Relaxed structures from a DFT study of interstitial H near the interface of Al2SiO5 on GaN(0001)

They can include metastable forms and reference structures, such as a clean host or a free molecule. Learned potentials proposed many of the starting structures, and made any amorphous part.

A periodic cell (Al30Ga75H5N75O76Si15, charge +1), relaxed in r2SCAN:
276
Lattice="11.4785 0 0 -0.4415 11.47 0 0.5053 -0.5656 23.5528" pbc="T T T"
N 3.589 0.919 0.017
N 7.231 8.6 0.024
N 0.995 10.125 0.048
N 0.47 1.664 0.051
N 2.699 3.951 0.069
N 8.066 5.543 0.061
N 10.284 7.839 0.067
N 9.379 10.873 0.058
Ga 8.454 0.722 0.493
Ga 5.384 1.49 0.491
Ga 7.565 3.725 0.541
Ga 3.65 7.528 0.502
Ga 5.848 9.83 0.547
Ga 10.684 2.998 0.634
Ga 4.507 4.508 0.569
Ga 1.412 5.272 0.594
Ga 9.871 5.979 0.566
Ga 6.697 6.821 0.608
Ga 2.831 10.549 0.559
Ga 2.246 2.184 0.677
Ga 0.586 8.321 0.653
Ga 8.924 9.086 0.686
Ga -0.338 11.382 0.692
N 8.471 0.681 2.478
N 5.397 1.439 2.477
N 7.594 3.728 2.511
N 4.509 4.491 2.546
N 9.816 6.003 2.532
N 3.641 7.557 2.508
N 5.843 9.877 2.521
N 2.773 10.617 2.532
N 2.294 2.177 2.608
N 10.689 2.971 2.586
N 1.425 5.26 2.552
N 6.729 6.804 2.572
N 0.558 8.319 2.636
N 8.926 9.109 2.607
N -0.355 11.384 2.615
Ga 1.938 7 3.146
Ga 10.196 7.782 3.131
Ga 6.715 0.182 3.164
Ga 3.653 0.922 3.192
Ga 0.528 1.701 3.245
Ga 8.909 2.46 3.167
Ga 5.832 3.22 3.157
Ga 2.756 3.977 3.187
Ga 11.141 4.753 3.199
Ga 8.037 5.507 3.169
Ga 4.959 6.276 3.161
Ga 7.143 8.59 3.193
Ga 4.084 9.335 3.166
Ga 1.02 10.166 3.162
Ga 9.347 10.896 3.215
N 6.723 0.177 5.13
N 8.927 2.458 5.128
N 5.832 3.224 5.12
N 8.046 5.515 5.131
N 4.947 6.286 5.125
N 1.9 7.019 5.126
N 10.208 7.8 5.111
N 7.154 8.59 5.15
N 4.067 9.346 5.139
N 3.628 0.916 5.157
N 0.542 1.68 5.197
N 2.744 3.979 5.151
N 11.148 4.753 5.15
Ga 0.527 8.287 5.216
N 0.99 10.118 5.155
N 9.372 10.884 5.166
Ga 11.57 -0.097 5.845
Ga 8.484 0.687 5.793
Ga 5.394 1.45 5.778
Ga 2.315 2.2 5.816
Ga 10.688 2.968 5.786
Ga 7.596 3.727 5.764
Ga 4.513 4.504 5.771
Ga 1.432 5.247 5.798
Ga 9.811 6.008 5.772
Ga 6.711 6.794 5.762
Ga 3.658 7.566 5.796
Ga 8.912 9.106 5.789
Ga 5.829 9.865 5.787
Ga 2.763 10.61 5.832
H 0.815 8.709 7.071
N 8.508 0.688 7.743
N 5.39 1.466 7.725
N 10.701 2.988 7.737
N 7.609 3.737 7.718
N 4.508 4.515 7.724
N 1.444 5.286 7.744
N 9.846 6.052 7.712
N 6.713 6.8 7.714
N 3.651 7.567 7.741
N 8.94 9.1 7.74
N 5.827 9.871 7.742
N 11.582 -0.094 7.814
N 2.31 2.206 7.786
N 2.743 10.619 7.802
N 0.608 8.404 8.016
Ga 6.724 0.2 8.347
Ga 8.059 5.536 8.311
Ga 3.657 0.934 8.421
Ga 0.524 1.715 8.407
Ga 8.941 2.477 8.381
Ga 5.83 3.253 8.366
Ga 2.762 4.004 8.403
Ga 11.16 4.767 8.37
Ga 4.959 6.28 8.406
Ga 10.248 7.829 8.384
Ga 7.156 8.583 8.362
Ga 4.076 9.332 8.444
Ga 9.355 10.874 8.442
Ga 1.943 7.025 8.45
Ga 1.021 10.247 8.624
N 8.086 5.554 10.234
N 6.718 0.232 10.267
N 8.954 2.494 10.34
N 5.822 3.272 10.311
N 11.177 4.763 10.317
N 10.318 7.82 10.313
N 7.155 8.572 10.298
N 3.647 0.917 10.392
N 0.505 1.699 10.369
N 2.748 4.008 10.37
N 4.946 6.264 10.364
N 1.911 7.05 10.365
N 4.075 9.302 10.395
N 9.318 10.861 10.418
N 0.992 10.197 10.582
Ga 5.414 1.474 10.944
Ga 2.293 2.207 10.9
Ga 7.605 3.802 10.859
Ga 9.839 6.045 10.871
Ga 6.728 6.782 10.896
Ga 5.857 9.888 10.901
Ga 8.441 0.719 10.976
Ga 10.702 3.015 10.993
Ga 1.441 5.294 10.996
Ga 0.592 8.324 10.982
Ga 8.913 9.024 11.024
Ga 11.479 -0.043 11.1
Ga 4.509 4.512 11.06
Ga 3.658 7.526 11.146
Ga 2.846 10.603 11.17
H 9.018 8.66 12.501
O 6.049 10.361 12.603
O 7.577 3.841 12.706
O 9.797 5.686 12.712
O 6.846 6.415 12.68
O 8.354 1.095 12.841
O 5.459 1.823 12.801
O 2.237 2.092 12.758
O 0.972 8.173 12.783
O 11.086 0.389 12.933
O 11.105 3.168 12.894
O 4.163 4.168 12.924
O 1.19 5.454 12.888
O 3.583 7.074 12.918
O 3.348 10.416 12.92
Al 7.115 2.271 13.415
Al 0.621 1.794 13.538
Al 11.137 4.84 13.514
Al 8.195 5.438 13.521
Al 3.871 2.243 13.615
Al 2.16 6.663 13.816
Al 9.502 0.196 13.909
O 8.147 10.102 14.038
Si 6.458 10.089 14.102
Si 0.56 8.829 14.207
Al 6.35 7.052 14.286
O 1.339 10.219 14.444
Si 2.884 10.796 14.402
Si 4.283 4.77 14.46
O 10.499 8.887 14.487
O 8.126 7.04 14.626
O 5.938 8.661 14.62
O 3.467 0.896 14.654
O 8.782 4.478 14.88
O 5.571 5.6 14.851
Al 8.84 8.636 14.868
O 7.116 2.417 15.084
O 4.092 3.255 15.144
O 2.957 5.519 15.118
O 1.17 7.556 15.108
O 6.471 -0.268 15.159
O 0.797 1.753 15.209
O 11.203 5.261 15.287
O 9.736 0.776 15.483
O 3.556 10.282 15.863
Si 9.771 4.769 16.05
O 8.633 9.224 16.444
Al 0.101 6.77 16.451
Al 1.068 0.848 16.592
Si 6.68 2.451 16.579
Al 5.617 -0.364 16.656
O 5.314 1.533 16.846
Al 3.64 2.411 16.762
O 10.113 3.395 16.898
O 0.761 10.598 16.887
Al 9.5 1.386 17.03
O 1.769 3.53 17.003
Al 2.781 5.058 16.983
O 9.693 6.132 16.967
O 6.622 3.906 17.224
O 2.696 0.996 17.316
O 1.461 6.193 17.437
O 11.159 8.165 17.417
Al 2.659 10.655 17.409
O 7.778 1.612 17.526
Al 0.242 3.261 17.748
O 3.89 6.628 17.7
O 6.705 6.803 17.739
O 4.018 3.901 17.751
Si 8.144 9.709 17.848
O 6.53 10.134 17.759
O 11.311 1.406 17.904
Si 0.391 9.442 17.983
O 9.364 -0.271 18.244
Al 8.427 6.751 18.233
O 2.026 9.076 18.207
O 4.215 10.826 18.226
Si 5.316 6.912 18.53
Al 2.41 7.344 18.453
Al 5.572 4.091 18.594
O 8.432 8.456 18.852
O 11.323 4.103 19.229
Al 5.444 10.078 19.222
O 11.245 10.206 19.226
Al 10.747 0.156 19.262
O 8.818 5.316 19.273
O 4.955 8.314 19.3
Al 7.538 1.72 19.378
O 9.16 2.542 19.447
O 6.203 2.816 19.634
O 5.383 5.591 19.553
Si 9.739 4.092 19.677
O 7.092 0.073 19.957
O 2.065 6.97 20.056
O 10.677 0.901 20.914
O 5.352 10.028 21.088
O 1.748 -0.378 21.311
O 7.659 1.954 21.343
O 1.421 2.555 21.279
O 10.086 3.816 21.307
O 2.329 4.718 21.294
O 9.391 7.293 21.302
O 6.356 7.485 21.331
O 8.045 9.859 21.345
O 4.611 2.593 21.406
O 2.931 9.041 21.367
Al 9.427 2.135 21.542
Si 6.239 2.922 21.501
Al 0.453 4.219 21.507
O 6.7 4.465 21.494
Al 5.672 5.863 21.49
O 0.286 6.019 21.469
Si 2.417 6.346 21.489
O 4.051 6.67 21.508
Al 4.614 8.428 21.494
O 0.232 8.643 21.456
Si 6.757 10.805 21.476
Al 0.832 0.988 21.748
Al 7.93 8.136 21.668
Al 3.051 3.193 21.771
Si 1.521 9.584 21.814
Si 10.877 7.309 21.854
H 4.05 0.366 22.549
H 8.518 4.981 22.594
H 9.881 10.241 22.591
N 7.179 -0.346 23.256
N 9.462 1.926 23.435
N 6.312 2.683 23.414
N 2.314 6.512 23.375
N 11.692 4.152 23.479
N 5.48 5.704 23.519
N 4.636 8.731 23.477

A periodic cell (Al30Ga75H5N75O76Si15, charge +1), relaxed in r2SCAN:
276
Lattice="11.4785 0 0 -0.4415 11.47 0 0.5053 -0.5656 23.5528" pbc="T T T"
N 3.583 0.919 0.028
N 7.23 8.603 0.038
N 0.99 10.13 0.041
N 0.465 1.661 0.059
N 2.693 3.958 0.079
N 8.066 5.548 0.071
N 10.277 7.842 0.062
N 9.377 10.871 0.072
Ga 8.452 0.722 0.493
Ga 5.379 1.491 0.491
Ga 7.564 3.728 0.542
Ga 3.635 7.53 0.523
Ga 10.681 3 0.64
Ga 4.503 4.511 0.573
Ga 1.412 5.287 0.614
Ga 9.87 5.993 0.588
Ga 6.69 6.823 0.615
Ga 0.581 8.326 0.648
Ga 5.842 9.831 0.554
Ga 2.816 10.55 0.58
Ga 2.24 2.189 0.682
Ga 8.928 9.081 0.706
Ga -0.336 11.377 0.708
N 8.465 0.683 2.479
N 5.39 1.44 2.478
N 7.591 3.733 2.513
N 3.615 7.557 2.53
N 5.838 9.877 2.527
N 2.288 2.185 2.613
N 10.685 2.972 2.591
N 4.505 4.493 2.55
N 1.423 5.282 2.573
N 9.817 6.023 2.555
N 6.718 6.805 2.578
N 0.553 8.324 2.595
N 8.934 9.101 2.628
N 2.753 10.613 2.552
N -0.352 11.375 2.631
Ga 6.709 0.182 3.162
Ga 3.641 0.92 3.188
Ga 0.525 1.697 3.243
Ga 8.905 2.463 3.165
Ga 5.827 3.223 3.155
Ga 2.748 3.988 3.186
Ga 11.139 4.758 3.2
Ga 8.036 5.516 3.167
Ga 4.943 6.281 3.161
Ga 1.889 7.044 3.203
Ga 10.245 7.802 3.181
Ga 7.144 8.59 3.192
Ga 4.074 9.335 3.169
Ga 1 10.119 3.211
Ga 9.344 10.897 3.213
N 6.715 0.178 5.131
N 8.921 2.46 5.128
N 5.828 3.224 5.121
N 8.038 5.516 5.133
N 4.941 6.285 5.129
N 10.217 7.81 5.147
N 4.059 9.345 5.146
N 3.625 0.923 5.157
N 0.536 1.686 5.197
N 2.742 3.981 5.152
N 11.143 4.752 5.154
N 1.863 7.047 5.168
N 7.143 8.592 5.152
N 0.976 10.106 5.182
N 9.363 10.89 5.167
Ga 0.496 8.302 5.638
Ga 11.567 -0.093 5.828
Ga 8.477 0.69 5.787
Ga 5.389 1.451 5.772
Ga 2.309 2.204 5.809
Ga 10.682 2.97 5.779
Ga 7.592 3.729 5.758
Ga 4.509 4.503 5.767
Ga 1.43 5.254 5.788
Ga 9.804 6.011 5.754
Ga 6.704 6.796 5.756
Ga 3.644 7.558 5.788
Ga 8.902 9.109 5.771
Ga 5.82 9.866 5.783
Ga 2.751 10.62 5.811
H 1.528 8.778 7.322
N 8.496 0.69 7.74
N 5.385 1.463 7.724
N 10.692 2.986 7.734
N 7.608 3.739 7.716
N 4.508 4.511 7.725
N 1.444 5.25 7.742
N 9.857 6.053 7.703
N 6.717 6.801 7.713
N 3.646 7.557 7.746
N 8.948 9.108 7.732
N 5.825 9.868 7.742
N 11.559 -0.078 7.804
N 2.308 2.194 7.784
N 0.694 8.383 7.774
N 2.731 10.604 7.798
Ga 6.718 0.199 8.344
Ga 8.059 5.536 8.303
Ga 10.229 7.824 8.347
Ga 3.654 0.926 8.416
Ga 0.518 1.724 8.402
Ga 8.935 2.476 8.377
Ga 5.83 3.251 8.363
Ga 2.769 3.985 8.402
Ga 11.159 4.755 8.365
Ga 4.964 6.275 8.403
Ga 7.155 8.583 8.358
Ga 4.078 9.323 8.444
Ga 9.342 10.885 8.435
Ga 1.954 6.958 8.456
Ga 0.984 10.284 8.598
N 8.092 5.558 10.227
N 6.716 0.23 10.265
N 8.954 2.494 10.336
N 5.824 3.271 10.309
N 11.18 4.759 10.312
N 10.344 7.827 10.255
N 7.162 8.574 10.297
N 3.646 0.912 10.388
N 0.505 1.698 10.365
N 2.752 4.004 10.37
N 4.95 6.262 10.362
N 1.912 7.041 10.357
N 4.079 9.296 10.392
N 9.315 10.864 10.412
N 0.985 10.192 10.544
Ga 5.414 1.472 10.943
Ga 2.293 2.204 10.898
Ga 7.607 3.803 10.853
Ga 9.849 6.049 10.851
Ga 6.731 6.783 10.891
Ga 5.859 9.887 10.901
Ga 8.437 0.721 10.973
Ga 10.699 3.013 10.992
Ga 1.442 5.284 11.001
Ga 0.602 8.325 10.958
Ga 8.926 9.025 11.003
Ga 11.475 -0.041 11.092
Ga 4.513 4.509 11.06
Ga 3.661 7.523 11.142
Ga 2.846 10.597 11.153
H 9.088 8.624 12.466
O 6.027 10.363 12.604
O 7.579 3.842 12.699
O 9.803 5.699 12.693
O 6.847 6.416 12.674
O 8.353 1.093 12.838
O 5.461 1.823 12.798
O 2.235 2.094 12.755
O 0.948 8.182 12.756
O 11.088 0.385 12.924
O 11.102 3.168 12.89
O 4.165 4.165 12.924
O 1.188 5.45 12.887
O 3.575 7.073 12.912
O 3.331 10.403 12.904
Al 7.118 2.273 13.414
Al 0.618 1.794 13.535
Al 11.128 4.841 13.512
Al 8.201 5.442 13.507
Al 3.871 2.236 13.613
Al 2.17 6.64 13.824
Al 9.501 0.187 13.901
O 8.15 10.086 14.001
Si 6.459 10.083 14.096
Si 0.556 8.821 14.19
Al 6.354 7.046 14.286
O 1.334 10.209 14.437
Si 2.879 10.785 14.391
Si 4.292 4.757 14.463
O 10.497 8.876 14.486
O 3.464 0.884 14.637
O 8.13 7.035 14.619
O 5.941 8.654 14.614
O 5.579 5.591 14.847
O 8.808 4.474 14.852
Al 8.839 8.633 14.863
O 7.12 2.422 15.082
O 4.096 3.244 15.143
O 2.966 5.509 15.118
O 1.172 7.547 15.087
O 6.486 -0.275 15.159
O 0.794 1.748 15.205
O 11.211 5.26 15.284
O 9.731 0.762 15.476
O 3.559 10.275 15.851
Si 9.776 4.763 16.042
Al 0.105 6.767 16.442
O 8.62 9.246 16.424
Al 1.071 0.844 16.589
Si 6.683 2.449 16.579
Al 5.623 -0.369 16.654
O 5.316 1.529 16.84
Al 3.643 2.41 16.768
O 10.113 3.383 16.878
O 0.765 10.595 16.878
Al 9.499 1.372 17.025
O 1.774 3.526 16.999
Al 2.784 5.056 16.99
O 9.689 6.123 16.96
O 6.623 3.903 17.223
O 2.7 0.991 17.307
O 1.464 6.195 17.43
O 11.156 8.166 17.396
Al 2.661 10.649 17.399
O 7.779 1.61 17.526
Al 0.24 3.255 17.735
O 3.891 6.62 17.698
O 6.706 6.796 17.731
O 4.023 3.899 17.753
Si 8.143 9.71 17.84
O 6.53 10.137 17.759
O 11.312 1.401 17.896
Si 0.391 9.437 17.972
O 9.366 -0.272 18.24
Al 8.427 6.743 18.231
O 2.025 9.069 18.197
O 4.214 10.821 18.218
Si 5.319 6.91 18.526
Al 2.414 7.342 18.455
Al 5.577 4.093 18.597
O 8.439 8.452 18.831
O 11.316 4.108 19.201
Al 5.441 10.075 19.221
O 11.243 10.2 19.215
Al 10.749 0.153 19.262
O 8.815 5.313 19.273
O 4.959 8.313 19.286
Al 7.538 1.721 19.383
O 9.16 2.542 19.448
O 6.201 2.816 19.636
O 5.387 5.594 19.552
Si 9.744 4.091 19.673
O 7.089 0.073 19.96
O 2.062 6.965 20.055
O 10.676 0.899 20.913
O 5.347 10.026 21.087
O 1.743 -0.375 21.303
O 7.658 1.961 21.345
O 1.414 2.56 21.296
O 10.097 3.814 21.303
O 2.325 4.72 21.3
O 9.384 7.295 21.298
O 6.351 7.492 21.342
O 8.041 9.856 21.345
O 4.607 2.6 21.411
O 2.926 9.042 21.362
Al 9.428 2.136 21.541
Si 6.236 2.926 21.507
Al 0.453 4.224 21.54
O 6.694 4.469 21.501
Al 5.668 5.868 21.497
O 0.279 6.019 21.469
Si 2.416 6.348 21.492
O 4.049 6.674 21.504
Al 4.607 8.432 21.514
O 0.227 8.645 21.452
Si 6.754 10.803 21.478
Al 7.927 8.137 21.684
Al 0.828 0.987 21.756
Al 3.046 3.197 21.782
Si 1.516 9.588 21.812
Si 10.87 7.311 21.853
H 4.039 0.356 22.56
H 8.527 4.991 22.604
H 9.885 10.232 22.605
N 7.174 -0.346 23.256
N 9.46 1.928 23.436
N 6.309 2.685 23.418
N 2.31 6.516 23.37
N 11.689 4.161 23.5
N 5.471 5.71 23.528
N 4.626 8.733 23.491

A periodic cell (Al30Ga75H5N75O76Si15, net moment 1 μB), relaxed in r2SCAN:
276
Lattice="11.4785 0 0 -0.4415 11.47 0 0.5053 -0.5656 23.5528" pbc="T T T"
N 3.584 0.918 0.018
N 7.231 8.602 0.029
N 0.992 10.129 0.03
N 0.467 1.659 0.051
N 2.693 3.956 0.072
N 8.068 5.546 0.062
N 10.277 7.84 0.051
N 9.379 10.869 0.062
Ga 8.453 0.719 0.493
Ga 5.381 1.489 0.488
Ga 7.565 3.727 0.543
Ga 3.636 7.528 0.525
Ga 10.684 2.998 0.64
Ga 4.504 4.511 0.571
Ga 1.412 5.285 0.612
Ga 9.871 5.992 0.586
Ga 6.692 6.822 0.613
Ga 0.581 8.324 0.643
Ga 5.843 9.83 0.553
Ga 2.817 10.549 0.578
Ga 2.242 2.186 0.679
Ga 8.929 9.08 0.703
Ga -0.335 11.375 0.705
N 8.466 0.681 2.474
N 5.392 1.439 2.47
N 7.592 3.732 2.508
N 4.507 4.492 2.543
N 9.819 6.022 2.547
N 3.616 7.554 2.523
N 5.839 9.875 2.52
N 2.754 10.611 2.545
N 2.289 2.183 2.606
N 10.687 2.971 2.586
N 1.423 5.28 2.566
N 6.719 6.804 2.571
N 0.555 8.322 2.584
N 8.936 9.099 2.621
N -0.35 11.373 2.624
Ga 6.71 0.181 3.162
Ga 3.643 0.918 3.187
Ga 0.526 1.694 3.243
Ga 8.906 2.461 3.166
Ga 5.828 3.22 3.156
Ga 2.75 3.986 3.186
Ga 11.14 4.757 3.201
Ga 8.039 5.515 3.168
Ga 4.944 6.28 3.163
Ga 1.889 7.042 3.202
Ga 10.249 7.801 3.182
Ga 7.146 8.589 3.193
Ga 4.075 9.333 3.17
Ga 1.001 10.115 3.212
Ga 9.346 10.895 3.214
N 6.717 0.176 5.127
N 8.922 2.458 5.126
N 5.83 3.222 5.118
N 2.744 3.978 5.149
N 8.041 5.515 5.131
N 4.944 6.283 5.127
N 10.22 7.808 5.143
N 4.062 9.343 5.143
N 3.626 0.92 5.152
N 0.538 1.684 5.194
N 11.144 4.751 5.152
N 1.867 7.042 5.162
N 7.146 8.59 5.15
N 0.977 10.101 5.179
N 9.364 10.887 5.165
Ga 0.501 8.295 5.652
Ga 11.57 -0.097 5.831
Ga 8.478 0.687 5.788
Ga 5.39 1.448 5.773
Ga 2.31 2.2 5.81
Ga 10.684 2.968 5.782
Ga 7.594 3.728 5.76
Ga 4.511 4.501 5.769
Ga 1.432 5.251 5.79
Ga 9.807 6.012 5.759
Ga 6.707 6.794 5.759
Ga 3.645 7.557 5.79
Ga 8.906 9.106 5.775
Ga 5.821 9.864 5.785
Ga 2.751 10.616 5.812
H 1.521 8.813 7.348
N 8.496 0.691 7.743
N 5.385 1.462 7.726
N 10.693 2.986 7.737
N 7.61 3.741 7.718
N 4.51 4.51 7.726
N 1.446 5.248 7.744
N 9.861 6.057 7.709
N 6.718 6.801 7.715
N 3.649 7.556 7.748
N 8.948 9.108 7.736
N 5.825 9.867 7.745
N 11.557 -0.078 7.808
N 2.308 2.192 7.786
N 0.692 8.37 7.766
N 2.728 10.601 7.802
Ga 6.718 0.198 8.347
Ga 8.063 5.537 8.306
Ga 3.654 0.924 8.418
Ga 0.518 1.724 8.407
Ga 8.935 2.476 8.378
Ga 5.831 3.249 8.363
Ga 2.77 3.981 8.403
Ga 11.16 4.756 8.368
Ga 4.965 6.274 8.404
Ga 10.235 7.831 8.355
Ga 7.157 8.583 8.36
Ga 4.078 9.322 8.448
Ga 9.341 10.884 8.442
Ga 1.955 6.958 8.454
Ga 0.982 10.293 8.614
N 8.093 5.558 10.234
N 6.717 0.229 10.271
N 8.954 2.494 10.342
N 5.826 3.269 10.313
N 11.181 4.758 10.319
N 10.347 7.826 10.269
N 7.165 8.572 10.301
N 3.648 0.91 10.396
N 0.505 1.696 10.375
N 2.753 4 10.375
N 4.952 6.26 10.367
N 1.916 7.039 10.361
N 4.082 9.294 10.4
N 9.315 10.863 10.424
N 0.988 10.19 10.565
Ga 5.414 1.472 10.944
Ga 2.293 2.2 10.902
Ga 7.608 3.803 10.853
Ga 9.85 6.048 10.854
Ga 6.731 6.783 10.893
Ga 5.862 9.886 10.901
Ga 8.438 0.721 10.977
Ga 10.699 3.012 10.994
Ga 1.445 5.282 10.998
Ga 0.608 8.322 10.965
Ga 8.927 9.023 11.01
Ga 11.474 -0.044 11.105
Ga 4.513 4.506 11.057
Ga 3.666 7.521 11.145
Ga 2.85 10.597 11.16
H 9.066 8.619 12.478
O 6.03 10.357 12.608
O 7.577 3.848 12.703
O 9.803 5.702 12.704
O 6.847 6.421 12.681
O 8.347 1.099 12.846
O 5.457 1.825 12.805
O 2.233 2.1 12.765
O 0.965 8.172 12.773
O 11.082 0.391 12.942
O 11.098 3.171 12.903
O 4.165 4.168 12.929
O 1.193 5.452 12.892
O 3.584 7.077 12.921
O 3.34 10.409 12.918
Al 7.112 2.28 13.413
Al 0.616 1.798 13.539
Al 11.135 4.846 13.509
Al 8.199 5.445 13.508
Al 3.869 2.245 13.615
Al 2.165 6.657 13.817
Al 9.496 0.199 13.909
O 8.148 10.096 14.013
Si 6.457 10.087 14.101
Si 0.56 8.825 14.199
Al 6.353 7.051 14.288
O 1.335 10.216 14.443
Si 2.88 10.795 14.398
Si 4.286 4.768 14.463
O 10.5 8.88 14.489
O 8.13 7.042 14.626
O 5.944 8.659 14.629
O 3.463 0.895 14.651
O 8.784 4.483 14.867
O 5.572 5.602 14.855
Al 8.84 8.639 14.86
O 7.11 2.423 15.083
O 4.091 3.254 15.148
O 2.96 5.518 15.12
O 1.171 7.553 15.102
O 6.479 -0.271 15.163
O 0.79 1.748 15.212
O 11.204 5.262 15.284
O 9.725 0.767 15.488
O 3.556 10.281 15.86
Si 9.769 4.767 16.041
Al 0.103 6.766 16.446
O 8.63 9.252 16.427
Al 1.062 0.834 16.588
Si 6.67 2.45 16.577
Al 5.617 -0.363 16.656
O 5.303 1.532 16.841
Al 3.626 2.413 16.764
O 10.11 3.382 16.87
O 0.761 10.587 16.88
Al 9.491 1.387 17.032
O 1.777 3.525 16.988
Al 2.785 5.059 16.984
O 9.69 6.124 16.963
O 6.614 3.904 17.222
O 2.689 0.989 17.314
O 1.463 6.192 17.433
O 11.155 8.159 17.41
Al 2.658 10.65 17.406
O 7.765 1.607 17.522
Al 0.241 3.253 17.72
O 3.889 6.62 17.694
O 6.708 6.795 17.727
O 4.014 3.897 17.758
Si 8.143 9.713 17.839
O 6.529 10.137 17.757
O 11.311 1.4 17.895
Si 0.388 9.434 17.978
O 9.359 -0.268 18.245
Al 8.427 6.742 18.232
O 2.024 9.07 18.203
O 4.212 10.824 18.224
Si 5.32 6.908 18.521
Al 2.414 7.34 18.455
Al 5.569 4.09 18.597
O 8.436 8.453 18.828
O 11.316 4.107 19.183
Al 5.441 10.073 19.22
O 11.236 10.203 19.214
Al 10.744 0.158 19.26
O 8.815 5.307 19.268
O 4.958 8.313 19.273
Al 7.538 1.722 19.381
O 9.165 2.537 19.416
O 5.386 5.593 19.547
O 6.2 2.815 19.631
Si 9.747 4.083 19.659
O 7.084 0.077 19.959
O 2.06 6.963 20.054
O 10.676 0.9 20.91
O 5.349 10.021 21.081
O 1.741 -0.377 21.291
O 7.668 1.972 21.331
O 1.415 2.558 21.286
O 10.1 3.803 21.287
O 2.325 4.719 21.291
O 9.383 7.299 21.285
O 6.353 7.492 21.331
O 2.929 9.045 21.35
O 8.04 9.855 21.333
O 4.607 2.605 21.401
O 0.231 8.639 21.44
Al 9.432 2.132 21.55
Si 6.238 2.928 21.505
Al 0.453 4.223 21.539
O 6.697 4.471 21.489
Al 5.67 5.87 21.498
O 0.266 6.012 21.455
Si 2.422 6.345 21.489
O 4.052 6.675 21.493
Al 4.606 8.433 21.517
Si 6.754 10.8 21.474
Al 7.927 8.136 21.681
Al 0.831 0.986 21.752
Al 3.047 3.196 21.778
Si 10.869 7.308 21.845
Si 1.517 9.586 21.805
H 4.041 0.354 22.549
H 8.527 4.989 22.595
H 9.887 10.231 22.596
N 7.176 -0.345 23.245
N 9.462 1.927 23.434
N 6.311 2.685 23.406
N 2.311 6.514 23.358
N 11.689 4.158 23.491
N 5.472 5.71 23.518
N 4.627 8.73 23.483
